First-principles data

Compound; Space group; Case; Functional; Remark; Result
MgLu2HfO6; R-3; -; r²SCAN+D3(BJ)-ATM; -; calculated minimum vertical band gap 4.960 eV
PtBaS6; P-1, no. 2; -; MS2; doubtful: it includes the strain energy of another functional's geometry; formation enthalpy -0.62 eV atom⁻¹
GaRhS; Pmn21, no. 31; under uniaxial strain of +2% in the [010] direction; optB86b-vdW; -; calculated minimum vertical band gap 0.576 eV
Zr2SSe2Te; P3m1, no. 156; -; rVV10; without LO-TO splitting; highest optical phonon frequency at Γ 287 cm⁻¹